At the HSE06 ΔSCF on r2SCAN+rVV10 geometries level, a surface Hf atom (bonded to 6 O, and to O of the adsorbate; 1.3 Å below the adsorbate-free surface's top heavy atom) beside intact adsorbed CF3COOH on bare monoclinic HfO2(-111) (coverage 0.76 per nm²) (remark: its lab check passed, but had no case like this; at best metastable, as a reacted form is lower; a bond of the surface opens; less sure for a transition metal in a compound) shows a core-level Hf 4f7/2 binding-energy shift (relative to the substrate's own line) of 0.17 eV.